Calculated properties

m-zirconium oxide, complex formed by a carbon atom occupying an oxygen lattice site and a chlorine atom occupying an oxygen lattice site, charge -2, spin 1/2, on the O site with 4 Zr at a mean 2.21 Å and the O site with 3 Zr at a mean 2.09 Å, about C1 symmetry, nucleus: Zr with 7 O at 2.06 to 2.28 Å, 3.11 Å from the atom with the most spin by HSE (remark: hardly checked against measurements for such a metal; the orbital term is left out, and may be large; the isotropic part lacks core polarization) → b(⁹¹Zr) (axial hf coupling, A∥ = a + 2b) -7.14 MHz